Calculated properties

When H6 Pd1 Pt1 (R-3, no. 148) (biaxial ε∥ = -1.6%, (10-10) plane) is calculated with DFT (PBEsol), the minimum optical phonon frequency ω_min at the Γ point (imaginary modes negative) is 102.8 1/cm.
We ran DFT (PBEsol) on Al2 C1 Fe2 La2 (C2/m, no. 12) (biaxial ε∥ = -0.8%, (001) plane) and found that its mean density of states in a window of roughly ±0.2 eV centred on EF is 0.733 states/eV per atom, its elastic strain energy is 1.141 meV atom⁻¹ and its mean in-plane stress σ∥ (positive = tensile) is -1.260 GPa.
We ran WC on Bi1 O8 Sb1 V2 (P2, no. 3) and found that its calculated Eg^dir is 2.444 eV.
We ran DFT (PBEsol) on rhombohedral tetraaluminium tricarbide (-4.5% [1-100] uniaxial strain) and found that its elastic strain energy is 21.72 meV atom⁻¹ and its stress along the uniaxial loading direction (positive for tension) is -13.32 GPa.
We ran DFT (PBEsol) on W3Mn (Cmmm) and found that its atomic volume is 15 Å^3/atom.
We ran r²SCANh on Ga3AlSb4 (P-43m) (at 4 GPa) and found that its calculated energy gap is 1.3 eV.
When Al2 Co3 Mo3 (R32, no. 155) (under 12 GPa pressure) is calculated with r2SCAN meta-GGA, the mean density of states in a window of roughly ±0.2 eV centred on EF is 0.804 states/eV per atom.
We ran HSE03 on As5 In6 P1 (P3m1, no. 156) and found that its calculated energy gap is 0.4 eV.